When the gas-phase dissociative electron attachment e⁻ + SnMe(NH2)2 → Sn(NH2)2⁻ + CH3 is calculated with ωB97M-V//ωB97X-D3(BJ) (remark: not checked against measurements), the thermochemical threshold at 0 K is 0.79 eV.
We ran B2GP-PLYP-D3(BJ)//ωB97X-D3(BJ) on the gas-phase dissociative ionization e⁻ + GaBr3(SMe2) → GaBr2(SMe2) + Br⁺ + 2 e⁻ (remark: not checked against measurements) and found that its thermochemical threshold at 0 K is 15.47 eV.
When the gas-phase dissociative electron attachment e⁻ + Sb(OMe)3 → Sb(OMe)2⁻ + OCH3 is calculated with ωB97M-V//ωB97X-D3(BJ) (remark: not checked against measurements), the thermochemical threshold at 0 K is 1.98 eV.
We ran ωB97M-V//ωB97X-D3(BJ) on the gas-phase dissociative ionization e⁻ + Mg(OMe) → Mg + OCH3⁺ (rearranged) + 2 e⁻ (remark: not checked against measurements) and found that its thermochemical threshold at 0 K is 9.40 eV.
We ran r2SCAN-D4//ωB97X-D3(BJ) on the gas-phase dissociative ionization e⁻ + SnMeBr → SnMe⁺ + Br + 2 e⁻ (remark: not checked against measurements) and found that its thermochemical threshold at 0 K is 10.38 eV.
When the gas-phase dissociative electron attachment e⁻ + AlH(tBu) → AlH⁻ + tBu is calculated with B2GP-PLYP-D3(BJ)//ωB97X-D3(BJ) (remark: not checked against measurements), the thermochemical threshold at 0 K is 1.31 eV.
When the gas-phase DEA pathway from BCl2(NH2) to the fragment anion NH2⁻ and its neutral counterpart BCl2 is calculated with PBE0-D3(BJ)//ωB97X-D3(BJ) (remark: not checked against measurements), the thermochemical threshold at 0 K is 5.11 eV.
We ran PBE0-D3(BJ)//ωB97X-D3(BJ) on the gas-phase ion-pair formation e⁻ + 1,3-C4F6 → C2F3⁺ + C2F3⁻ + e⁻ (parent molecule: hexafluoro-1,3-butadiene) (remark: not checked against measurements; a ground state's spin is unsure) and found that its thermochemical threshold at 0 K is 13.03 eV.
When the gas-phase dissociative ionization e⁻ + W(CO)4(SMe2) → W(CO)3(SMe2)⁺ + CO + 2 e⁻ is calculated with PBE0-D3(BJ)//ωB97X-D3(BJ) (remark: not checked against measurements), the thermochemical threshold at 0 K is 9.27 eV.
When the gas-phase dissociative electron attachment e⁻ + SiCl3(StBu) → SiCl3⁻ + StBu is calculated with r2SCAN-D4//ωB97X-D3(BJ) (remark: not checked against measurements), the thermochemical threshold at 0 K is 0.83 eV.
When gas-phase dissociative attachment (e + RuH(CO)2 → CO + RuH(CO)⁻) is calculated with PBE0-D3(BJ)//ωB97X-D3(BJ) (remark: not checked against measurements; a ground state's spin is unsure), the thermochemical threshold at 0 K is 0.91 eV.
When the polar dissociation of an isolated GeCl4(NH3) molecule to GeCl4⁻ and NH3⁺ by electron impact is calculated with r2SCAN-D4//ωB97X-D3(BJ) (remark: not checked against measurements), the thermochemical threshold at 0 K is 8.03 eV.
We ran r2SCAN-D4//ωB97X-D3(BJ) on the gas-phase dissociative ionization e⁻ + CuH(vtms) → CuH + SiMe3(vinyl)⁺ + 2 e⁻ (vtms: vinyltrimethylsilane) (remark: not checked against measurements) and found that its thermochemical threshold at 0 K is 10.31 eV.
We ran B2GP-PLYP-D3(BJ)//ωB97X-D3(BJ) on the gas-phase ion-pair formation e⁻ + InMe2Et → InMeEt⁺ + CH3⁻ + e⁻ (remark: not checked against measurements) and found that its thermochemical threshold at 0 K is 8.35 eV.
When the gas-phase dissociative ionization e⁻ + LaCl2(NMe2) → LaCl(NMe2) + Cl⁺ + 2 e⁻ is calculated with r2SCAN-D4//ωB97X-D3(BJ) (remark: not checked against measurements), the thermochemical threshold at 0 K is 18.35 eV.
We ran PBE0-D3(BJ)//ωB97X-D3(BJ) on the dissociative attachment process e + AsH2(SH) → H + AsH(SH)⁻ in the gas phase (remark: not checked against measurements) and found that its thermochemical threshold at 0 K is 1.48 eV.
We ran CCSD(T)//ωB97X-D3(BJ) on Fe⁻ formation via the gas-phase ion-pair process Fe(CO) + e → Fe⁻ + CO⁺ + e (remark: not checked against measurements; a ground state's spin is unsure; the neutral has a lower form) and found that its thermochemical threshold at 0 K is 14.15 eV.
When the gas-phase dissociative electron attachment e⁻ + (CH2SiH2)2 → C2H7Si2 (SMILES [CH]1[SiH2]C[SiH2]1) + H⁻ (parent molecule: 1,3-disilacyclobutane) is calculated with CCSD(T)//ωB97X-D3(BJ) (remark: not checked against measurements), the thermochemical threshold at 0 K is 3.46 eV.
We ran B2GP-PLYP-D3(BJ)//ωB97X-D3(BJ) on the electron-impact fragmentation of Mo(CO)5(PF3) gas into the positive ion Mo(CO)5⁺ and the negative ion PF3⁻ (remark: not checked against measurements) and found that its thermochemical threshold at 0 K is 10.53 eV.
We ran r2SCAN-D4//ωB97X-D3(BJ) on the dissociative ionization channel In(allyl)(g) + e⁻ → In(g) + allyl⁺(g) + 2 e⁻ (remark: not checked against measurements; a structure keeps a stray imaginary mode) and found that its thermochemical threshold at 0 K is 10.11 eV.
We ran B2GP-PLYP-D3(BJ)//ωB97X-D3(BJ) on the gas-phase dissociative ionization e⁻ + Me2CO → CH3C(O)CH2⁺ (rearranged) + H + 2 e⁻ (parent molecule: acetone) (remark: this method's mean absolute error is over its lab check's limit) and found that its thermochemical threshold at 0 K is 10.72 eV.
We ran PBE0-D3(BJ)//ωB97X-D3(BJ) on the gas-phase dissociative electron attachment e⁻ + NiF(acac) → Ni(acac) + F⁻ (acac: acetylacetonato) (remark: not checked against measurements) and found that its thermochemical threshold at 0 K is 1.38 eV.
When the gas-phase dissociative electron attachment e⁻ + Te(vinyl)Cl → Te(vinyl)⁻ + Cl is calculated with r2SCAN-D4//ωB97X-D3(BJ) (remark: not checked against measurements), the thermochemical threshold at 0 K is 0.70 eV.
We ran ωB97M-V//ωB97X-D3(BJ) on the gas-phase electron-impact dissociative ionization e + TaOCl2 → TaCl2⁺ + O + 2e (remark: not checked against measurements) and found that its thermochemical threshold at 0 K is 15.76 eV.